Calculated properties

- reaction Ru(cymene)(chd)* → Ru(cyclo[CH2CHCHCHCHCH])(cymene)* + H* on Ru(10-15), chd: 1,3-cyclohexadiene, cymene: p-cymene: RPBE//rev-vdW-DF2 (remark: an adsorbate's ring lies on the surface, and has nearly left its metal) activation barrier relative to the adsorbed reactant 0.20 eV
- a shorted capacitor of wurtzite Al0.67Sc0.33N (0001) between Ti-ended TiN(111) electrodes, 8 cation planes thick, ordered alloy with zigzag chains of the rarer cation, rock-salt TiN strained to fit the film, abrupt single-domain model, polarized from bottom to top, with one added N atom in the layer of cation plane 7 from the bottom, one per 55 Å², neutral cell, planes counted from the interface that the polarization points away from: r2SCAN+rVV10 (remark: not checked against measurements; the electrode is strained by up to 5.6%; the defect may be spread over several sites) N(EF) in cation plane 7 0.0051 per eV per cation, N(EF) in cation plane 8 0.028 per eV per cation
- otherwise H-covered Si(111), band of the Si-H stretch of SiH bonded to three Si (2 modes per cell) beside the reacting site before the step SiH2Cl2(g) → SiHCl2* + H* (at two neighbouring top atoms (bare Si and bare Si)), 1.2 nm² cell: DFT-PBEsol (remark: not checked against measurements) IIR per cell (E ⊥ surface) 21 km/mol
- hydroxylated hexagonal La2O3(0001), with 10.0 OH per nm², band of the O-H stretch of OH bonded to three La (7 modes per cell), 1.2 nm² cell: DFT-PBEsol (remark: such values missed their lab check in r2SCAN+rVV10; one of several forms of this termination) harmonic vibrational frequency (intensity-weighted average) 3691 1/cm
- ScAl (#221), Ag diffusing by the vacancy mechanism, substitutional on the Sc site, paired with V_Sc: optB86b-vdW on r2SCAN geometries (remark: the same calculation in r2SCAN missed its lab check; the whole cell distorts, so it may depend on the cell's size; an upper bound) extrinsic diffusion activation energy (fixed vacancy concentration) 1.45 eV
- p(2×2) asymmetric-dimer phase of clean Si₀.₅Ge₀.₅(100), surface Si atom (bonded to Si and Ge, and to O of the adsorbate; 0.7 Å below the adsorbate-free surface's top heavy atom) beside reacted N2O (split into N2 (with no bond to the surface) and O (on Si)), 0.82 nm⁻² coverage: PBEsol ΔSCF on r2SCAN+rVV10 geometries (remark: one random arrangement of the alloy; other products may be lower; less sure, as electrons probably drifted into a level that the hole pulls down) Si 2p3/2 BE (vs. E_vac of the adsorbate-free surface, one-point calibration to experiment) 105.28 eV, silicon 2p3/2 core-electron binding energy shift (ΔCEBE) from the same level in the substrate 0.98 eV
- HfH(NH₂)Cl/HfN(100) with mixed Hf/N termination: rev-vdW-DF2 (remark: this method missed its lab check) formation energy w.r.t. Hf(s) + HCl(g) + NH₃(g) + H₂(g) -4.11 eV
- substitutional Ge at the Si site near the interface between SiO₂ and the polar faces of 4H-SiC, 1.1 Å into the amorphous SiO2 from interface 2, the C face, (000-1), of 4H-SiC against SiO2, at a site bonded to 1 C + 3 O, Fermi level at the VBM of 4H-SiC, against Ge and Si: DFT-HSE06 (remark: one site in one model; not checked against measurements) defect formation energy E_f for q = 0 3.40 eV
- [Cu(CN)₂(H₂O)₂]⁻(aq), seesaw, singlet, ligand bound by 2 C; ligand, in any protonation state: cyanide: ωB97M-V/SMD//B3LYP-D4 with 12 explicit outer waters total charge on the outer waters from IAO population analysis -0.14 e
- hydroxylated α-cristobalite SiO₂(101) (single silanols, 4.9 OH/nm²), band of the twist of CH2 bonded to C and O (mixed with the rock of CH3 bonded to C; one mode per cell) at the reacting site after the step O-H* + SiMe3(OEt) → O-SiMe2(OEt)* + CH4, slab model with a cell area of 1.6 nm²: r2SCAN+rVV10 (remark: the product may have lower forms) band composition (share of the assigned motion) 79 %
- surface-bound CH₃Br on silicon-terminated Mo₅Si₃(110): detailed balance with unit sticking on rev-vdW-DF2 (remark: this method missed its lab check on binding energies) log10 of the rate constant for desorption in s⁻¹ at 200 °C 9.4, log10 of the rate constant for desorption in s⁻¹ at 300 °C 10.4, log10 of the rate constant for desorption in s⁻¹ at 400 °C 11.0
- hydrolysis of SiH₂(GeH₃)–OH (a cluster mimicking SiGe) at the Si–O bond promoted by H₃PO₄(aq), associative attack at 1 molar etchant, with 3 more water molecules included explicitly: LC-ωPBE-D3(BJ)/SMD//B3LYP-D4 (remark: this method missed its lab check) free energy of the pre-reaction complex with respect to the isolated reactants at 25 °C 17.7 kJ mol⁻¹, free energy of the adduct intermediate relative to the isolated reactants at 25 °C 56.1 kJ mol⁻¹, G_rel of the product complex (25 °C, reference: infinitely separated reactants) 16.9 kJ mol⁻¹